Computed values

a single Cu adatom on two layers of pseudomorphic Ru on Cu(111) | transition-state theory on PBEsol (remark: not checked against measurements; the adatom is partly embedded, or the surface buckles under it; probably depends on the cell's size; the added element's arrangement is assumed; the prefactor is assumed, and may be tenfold off) | hopping rate per path in the easiest direction at 25 °C 0.014 s⁻¹ | hopping rate per path in the easiest direction at 100 °C 16 s⁻¹ | hopping rate per path in the easiest direction at 250 °C 50000 s⁻¹ | hopping rate per path in the easiest direction at 400 °C 4.6e+06 s⁻¹
Pt adatom on Ru(0001) | transition-state theory on PBEsol with r²SCAN+rVV10's prefactor (remark: the same calculation in r2SCAN+rVV10 missed its lab check on barriers) | hopping rate per path in the easiest direction at 25 °C 4.4e+07 s⁻¹ | hopping rate per path in the easiest direction at 100 °C 3.7e+08 s⁻¹ | hopping rate per path in the easiest direction at 250 °C 4.3e+09 s⁻¹ | hopping rate per path in the easiest direction at 400 °C 1.7e+10 s⁻¹